Calculated properties

1. trigonal Zn8AgSc3 [P3m1]: DFT (PBEsol) (remark: doubtful) energy of mixing ΔE_mix (reference states: ScZn2 and AgZn2, both in space group P63/mmc) -35.37 meV atom⁻¹